DD-RSH-CAM gives tetragonal MgZn2Te3 [I-4m2] a theoretical largest gap near E_F of 2.824 eV and a theoretical energy gap between occupied and unoccupied states of 2.824 eV.
PBEsol+D3(BJ) gives the (010) monoclinic GaAlSSe2 surface [Cc] (d_slab = 23.0 Å) an ionization energy of 5.74 eV.
OFR2 gives tetragonal ordered IrGa0.75Al0.25 [P4/mmm] a mean density of states in a window of roughly ±0.4 eV centred on E_F of 0.313 states/eV per atom.
DFT-HSE06 gives a (100) surface slab of Ag4In5 (thickness ~10 Å, Au replacing the outermost In atoms) (remark: doubtful: the cells may differ in a second way, such as a distortion that only some of them made, so their differences needn't come from the stated change) a work function φ of 4.25 eV.